compound & space group & theory & remark & result & lab value \\
\hline
vertical PbI₂/InSe heterostructure of monolayers & - & HSE06 with r²SCAN's spin-orbit shift & - & calculated lower sheet's gap 2.39 eV; calculated upper sheet's gap 2.54 eV & - \\
β-Mo₂N(001) on tetragonal TaAs(001) & - & r²SCAN+rVV10 & - & shortest distance across 2.21 Å; contact potential -0.754 eV & - \\
WAlGe & P3212 & r2SCAN & - & shear modulus 127 GPa; Young's modulus 312 GPa & - \\
P-3m1 Ge2Sb2Te5(0001) on R-3m BaGeF6(11-20) & - & r²SCAN+rVV10 & - & work of separation 0.208 J/m²; shortest distance across 3.09 Å; interface dipole -0.0704 eV & - \\
ε-ZnO₂H₂(010)/hexagonal AgCoO₂(0001) interface & - & r²SCAN+rVV10 with HSE06 band edges & - & valence offset (film less substrate) -1.95 eV; conduction offset (film less substrate) 0.180 eV & - \\
tetragonal LaOBr(001) on cubic GaAs(100), fit 2 & - & r²SCAN+rVV10 & - & work of separation 0.373 J/m²; shortest distance across 3.07 Å; interface dipole -0.209 eV & - \\
Cmce CoGe2(201) on F-43m GaP(110) & - & r²SCAN+rVV10 & - & shortest distance across 2.23 Å; interface dipole 0.252 eV & - \\
cubic YSb(100)/defect chalcopyrite ZnAl₂Te₄(100) & - & r²SCAN+rVV10 with HSE06 band edges & this method failed a lab check: a barrier's change between two metals on one substrate & electron barrier 0.172 eV; hole barrier 2.02 eV & - \\
Chevrel-phase Mo₃Te₄(10-11)/orthorhombic AlInN₂(010) [wurtzite (10-10)] & - & r²SCAN+rVV10 with HSE06 band edges & this method failed a lab check: a barrier's change between two metals on one substrate & electron barrier 1.15 eV; hole barrier 1.37 eV & - \\
hexagonal C(0001) on cubic HfO₂(111) & - & r²SCAN+rVV10 & this method failed a lab check: work of separation & work of separation 0.395 J/m² & - \\
vertical WSSe/MgPSe₃ heterostructure of monolayers & - & r²SCAN+rVV10 with HSE06 band edges & this method failed a lab check: barrier for holes & hole barrier from the lower sheet into the upper -1.37 eV & - \\
orthorhombic CuTe(001)/tetragonal BaCu₂O₂(112) & - & r²SCAN+rVV10 with HSE06 band edges & this method failed a lab check: a barrier's change between two metals on one substrate & electron barrier 1.55 eV; hole barrier 1.04 eV & - \\
Nb(110)/LaAlO₃(10−14) interface & - & r²SCAN+rVV10 with HSE06 band edges & - & electron barrier 1.02 eV & - \\
tetragonal GeO₂(100) on cubic Ge(100) & - & r²SCAN+rVV10 & - & shortest distance across 1.89 Å; interface dipole 1.79 eV & - \\
P-4m2 AlInAs2(100) [zincblende (110)] on Pnma Sb2Se3(100) & - & r²SCAN+rVV10 with HSE06 band edges & - & valence offset (film less substrate) 0.241 eV; conduction offset (film less substrate) 0.298 eV & - \\
cubic TaC & - & r2SCAN & - & energy given off on taking up solid Ni 0.18 eV per Ni atom; mass that the first step takes up as Ni 15.2 % & - \\
bcc Nb(100)/cubic BaSe(100) & - & r²SCAN+rVV10 with HSE06 band edges & this method failed a lab check: a barrier's change between two metals on one substrate & electron barrier 0.241 eV; hole barrier 2.43 eV & - \\
NbGe2 & P6222 & r2SCAN & - & energy of formation -0.3 eV/atom & formation enthalpy = -20.8 kcal/mol (298 K) \\
YZr on a-ZrO₂ & - & r2SCAN & a learned potential made the glass & work function of the parted electrode 3.11 eV; unrelaxed work of separation 4.22 J/m² & - \\
bcc Na(110) on hcp Er(10-11) & - & r²SCAN+rVV10 & - & work of separation 1.04 J/m²; shortest distance across 3.48 Å; contact potential -0.403 eV & - \\
orthorhombic Si₂CN₄(100) on cubic Ca₃BiN(110) & - & r²SCAN+rVV10 & - & work of separation 1.90 J/m²; shortest distance across 1.70 Å; interface dipole 2.81 eV & - \\
CuAu(101) on PbF2(111) (fluorite structure) & - & r²SCAN+rVV10 & this method failed a lab check: a work of adhesion's change between two substrates & work of separation 0.630 J/m²; work of adhesion (at most twice the metal's surface energy) 0.634 J/m²; contact angle 123 degrees & - \\
triclinic barium yttrium fluoride (Ba₄Y₃F₁₇) & P1 & r2SCAN & - & volume 15 Å³/atom & - \\
bcc Nb(100) on rhombohedral MgCN₂(01-12) & - & r²SCAN+rVV10 & - & shortest distance across 2.14 Å; interface dipole 0.911 eV & - \\